Calculated properties

We ran DFT-PBE on Cs₂LaYZn₂Te₆ (#12) and found that its bulk modulus is 16 GPa.